CaAg6Ga4 (space group P-6m2) by TPSS -> density of states within about 0.4 eV of the Fermi level 0.349 states/eV per atom
Ba2Ir3AgSn4 (space group P-4m2), neutral Ir interstitial, 30-atom cell by DFT (r2SCAN) -> density of states within about 0.4 eV of the Fermi level 0.597 states/eV per atom
tungsten diphosphide (space group C2/m), Cd dopant on a W site, on 1 of 12 sublattice sites by hybrid DFT (HSE06) -> density of states within about 0.4 eV of the Fermi level 0.214 states/eV per atom
Sr2ScCuO6 (space group Fm-3m) by DFT (PBEsol) -> density of states within about 0.4 eV of the Fermi level 0.532 states/eV per atom, shear modulus (Hill average) 66.26 GPa, Young's modulus (Hill average) 172.1 GPa, elastic constant C11 248.3 GPa, elastic constant C12 89.17 GPa, elastic constant C44 58.62 GPa